First-principles data

crystal, theory, remark, result
"orthorhombic Gd₃NbO₇(100) on cubic magnesium sulfide (100), coincidence cell 2", r2SCAN+rVV10, -, interfacial work of separation 0.859 J/m^2; shortest nearest-neighbor distance across the interface 2.00 angstrom; interfacial dipole -1.76 eV
cubic zinc sulfide (111)A on trigonal erbium oxyselenide (0001), r2SCAN+rVV10, -, interfacial work of separation 1.26 J/m^2; shortest nearest-neighbor distance across the interface 2.05 angstrom; interfacial dipole 0.502 eV
orthorhombic Y₃Ge₄(001) on monoclinic Pt₆Si₅(001), r2SCAN+rVV10, -, interfacial work of separation 2.69 J/m^2; shortest nearest-neighbor distance across the interface 2.42 angstrom; contact potential difference Φ(Y₃Ge₄) − Φ(Pt₆Si₅) -2.21 eV
hexagonal manganese bismuth (10-11) on hexagonal ruthenium(10-10), r2SCAN+rVV10, -, interfacial work of separation 3.66 J/m^2; shortest nearest-neighbor distance across the interface 2.42 angstrom; contact potential difference Φ(MnBi) − Φ(Ru) -1.35 eV
monoclinic tantalum triselenide (001) on tetragonal titanium diantimonide (112), r2SCAN+rVV10, -, interfacial work of separation 0.698 J/m^2; shortest nearest-neighbor distance across the interface 2.56 angstrom; contact potential difference Φ(TaSe₃) − Φ(TiSb₂) 1.07 eV
M-LiTa₃O₈(110) on monoclinic indium tantalate (110), r2SCAN+rVV10, -, interfacial work of separation 1.74 J/m^2; shortest nearest-neighbor distance across the interface 1.88 angstrom; interfacial dipole 1.62 eV
"Fm-3m SrS(100) on Cmce LaOS(110), fit 2", r2SCAN+rVV10, -, interfacial work of separation 0.573 J/m^2; shortest nearest-neighbor distance across the interface 2.48 angstrom; interfacial dipole 0.416 eV
hexagonal vanadium aluminum carbide (0001) on cubic barium stannate (100), r2SCAN+rVV10, this method failed a lab check: work of separation, interfacial work of separation 3.44 J/m^2
"R-3c Al2O3(01-12) on Pnma SrCaSi(100), fit 2", r2SCAN+rVV10, -, interfacial work of separation 1.03 J/m^2; shortest nearest-neighbor distance across the interface 2.41 angstrom; interfacial dipole 1.08 eV
tetragonal Hf₅Te₄(110) on trigonal lanthanum oxysulfide (0001), r2SCAN+rVV10, this method failed a lab check: work of separation, interfacial work of separation 1.07 J/m^2
"cubic yttrium dodecaboride (100) on hexagonal titanium(10-11), coincidence cell 4", r2SCAN+rVV10, -, interfacial work of separation 5.99 J/m^2; shortest nearest-neighbor distance across the interface 2.12 angstrom; contact potential difference Φ(YB₁₂) − Φ(Ti) 1.05 eV
Ia-3 Gd2O3(110) on Pnna GeAsSe(001), r2SCAN+rVV10, -, interfacial work of separation 0.459 J/m^2; shortest nearest-neighbor distance across the interface 1.84 angstrom; interfacial dipole -0.952 eV
Pbcn V2C(110) on P63/mmc Ru(0001), r2SCAN+rVV10, -, interfacial work of separation 5.46 J/m^2; shortest nearest-neighbor distance across the interface 2.23 angstrom; contact potential difference Φ(V₂C) − Φ(Ru) -1.52 eV
"P-3m1 Sm2O2S(01-11) on Fd-3m Si(100), fit 3", r2SCAN+rVV10, -, interfacial work of separation 1.20 J/m^2; shortest nearest-neighbor distance across the interface 1.72 angstrom; interfacial dipole -1.91 eV
α-CdP₂(010) on monoclinic hafnium oxide (10-1), r2SCAN+rVV10, -, interfacial work of separation 0.610 J/m^2; shortest nearest-neighbor distance across the interface 2.20 angstrom; interfacial dipole 0.504 eV
Pm-3n Nb3Sn(100) on Pnma SrRuO3(101), r2SCAN+rVV10, -, interfacial work of separation 5.40 J/m^2; shortest nearest-neighbor distance across the interface 1.97 angstrom; contact potential difference Φ(Nb₃Sn) − Φ(SrRuO₃) -1.10 eV
cubic LaPt₂(100) on cubic titanium nitride (100), r2SCAN+rVV10, -, interfacial work of separation 1.62 J/m^2; shortest nearest-neighbor distance across the interface 2.16 angstrom; contact potential difference Φ(LaPt₂) − Φ(TiN) 1.14 eV
orthorhombic aluminum titanate (010) on tetragonal zirconia(101), r2SCAN+rVV10, -, interfacial work of separation 1.71 J/m^2; shortest nearest-neighbor distance across the interface 1.82 angstrom; interfacial dipole 0.822 eV
tetragonal tungsten disilicide (110) on tetragonal digallium pentatelluride (100), r2SCAN+rVV10, this method failed a lab check: work of separation, interfacial work of separation 1.36 J/m^2
body-centered tetragonal indium(101) on fcc actinium(100), r2SCAN+rVV10, -, interfacial work of separation 1.68 J/m^2; shortest nearest-neighbor distance across the interface 3.39 angstrom; contact potential difference Φ(In) − Φ(Ac) 1.39 eV
orthorhombic calcium zirconate (100) on cubic gallium arsenide (110), r2SCAN+rVV10, -, interfacial work of separation 1.36 J/m^2; shortest nearest-neighbor distance across the interface 1.90 angstrom; interfacial dipole -1.18 eV
orthorhombic disilicon dinitride oxide (110) on rhombohedral magnesium titanate (01-12), r2SCAN+rVV10, -, interfacial work of separation 2.73 J/m^2; shortest nearest-neighbor distance across the interface 1.66 angstrom; interfacial dipole 0.983 eV
Fm-3m Rb2S(110) on F-43m GaAs(110), r2SCAN+rVV10, -, interfacial work of separation 0.708 J/m^2; shortest nearest-neighbor distance across the interface 2.30 angstrom; interfacial dipole -2.81 eV
cubic SrMg(110) on zinc-blende zinc telluride (110), r2SCAN+rVV10, this method failed a lab check: work of separation, interfacial work of separation 1.30 J/m^2